Simulation summary

Compound  Space group  Case  Theory  Remark  Surface energy σ [J/m²]  measured
InGaAlSb3  Imm2  (010) surface, 8.9 Å film  PBEsol  -  0.52  -
HfWO4  P21  (100) surface, 5.0 Å film  PBE  -  0.83  -
CdHgSeTe(11-20) surface  P3m1, #156  d_slab = 4.6 Å  SevenNet-l3i5 (machine-learned potential)  -  0.08  -
Co2HfSi2(100) surface  I4/mmm, #139  d_slab = 3.7 Å  WC  doubtful: it includes the strain energy of another functional's geometry  2.69  -
MgO (magnesia)  P42/mnm, #136  (100) surface, d_slab = 5.6 Å  r2SCAN+D4  doubtful: it includes the strain energy of another functional's geometry  0.86  MgO (Fm-3m): surface energy = 1.2 J/m² ((100) face, fracture energy, fracture experiments)
monoclinic zinc tungsten oxide(001) surface  -  d_slab = 5.0 Å  vdW-DF  -  0.64  -
hcp Ru  P63/mmc  (11-20) surface, 6.8 Å film  EAM (force field)  -  3.16  -
Li2ClF(110) surface  P4/mmm, #123  d_slab = 7.2 Å  PBE  doubtful: the cells may differ in a second way, such as a distortion that only some of them made, so their differences needn't come from the stated change  -0.09  -
Sc2GaN3(10-10) surface  P-3m1, #164  d_slab = 10.8 Å  PBE  doubtful: it includes the strain energy of another functional's geometry  2.68  -
C54-titanium disilicide(001) surface  -  d_slab = 12.7 Å  PBE  doubtful: it includes the strain energy of another functional's geometry  1.88  -
SrAgAs  P63/mmc  (11-20) surface, 4.4 Å film  revPBE+D3(BJ)  doubtful: it includes the strain energy of another functional's geometry  1.21  -
HfPtSi(110) surface  Pnma, #62  d_slab = 6.7 Å  PBE  doubtful: it includes the strain energy of another functional's geometry  2.21  -
TiMoP2  Imm2  (010) surface, 6.6 Å film  PBE  -  2.20  -
MgCd2C3N6  C2/m  (010) surface, 5.2 Å film  SevenNet-0 (machine-learned potential)  -  0.40  -
Pb2SnCd2S5(11-20) surface  R3m, #160  d_slab = 8.0 Å  PBEsol  -  0.35  -
MnZn(110) surface  Pm-3m, #221  d_slab = 4.2 Å  PBEsol  -  1.81  -